{"formula": "free-standing TiO2 in the rutile structure (P42/mnm, (110) slab, thickness = 6 cation layers)", "case": "2×1 cell, bare faces, 1 magnesium in place of titanium and 1 oxygen vacancy per 38 Å² cell, dopants in the first cation layer from the surface", "xc": "r²SCAN+rVV10", "remark": "not checked against measurements", "average change in bond vectors upon doping, cation layer 1 counted from the surface near the dopants [Å]": 0.44, "average change in bond vectors upon doping, cation layer 2 counted from the surface near the dopants [Å]": 0.15, "average change in bond vectors upon doping, cation layer 3 counted from the surface near the dopants [Å]": 0.09, "average change in bond vectors upon doping, cation layer 4 counted from the surface near the dopants [Å]": 0.05, "average change in bond vectors upon doping, cation layer 5 counted from the surface near the dopants [Å]": 0.02, "average change in bond vectors upon doping, cation layer 6 counted from the surface near the dopants [Å]": 0.01}